DFT results

optB88-vdW//r2SCAN+rVV10 gives the reaction O-H* + RuCp2 → O-Ru(C5H5)* + CpH (RuCp2 = bis(cyclopentadienyl)ruthenium) at a full inhibitor layer of acetic acid (bound by AcOH + OH* → C2H3O2* + H2O; 3.4 per nm²), less one molecule per cell, on amorphous SiO2 with 4.1 OH per nm² (1.45 nm² cell) (remark: not checked against measurements; one patch of a glass that a learned potential made; the slab has a lower form) a transition-state energy (relative to the separated reactants) of 1.28 eV, an activation barrier (from the adsorbed state) of 2.11 eV, a shift of the transition-state energy by the inhibitor (inhibited less uninhibited surface, each at its best site) of 1.03 eV, a reaction energy (from the separated reactants to the adsorbed products) of 0.30 eV and a reaction energy (from the separated reactants to the separated products) of 1.57 eV.